First-principles data

1. (2×1)-reconstructed Ge(100) surface with each dimer atom capped by a single F, etch step (*Ge)2GeF2 + H(g) → (*Ge)GeHF2 + *Ge• (H• breaking the Ge-Ge back bond; once the site has reacted with 1 F2), in-plane cell area of 1.28 nm²: r2SCAN+rVV10 d(Ge–H) of the new bond in the product 1.52 Å
2. Si0.5Ge0.5(100)(2×1) with two F per dimer (one on each atom), etch step H(g) → H (on the site's neighbour Ge), with the surface's Ge-Ge parted (the first reaction of H• near the Si-Ge back bond of (*Ge)(*GeF)(*Si)SiF), near the site: one Ge that starts bonded to Si at 2.39, Ge at 2.44, Ge at 2.44 and Ge at 2.45 Å, 1.22 nm² cell: r2SCAN+rVV10 (remark: one random arrangement of the alloy) d(Ge–H) of the new bond in the product 1.56 Å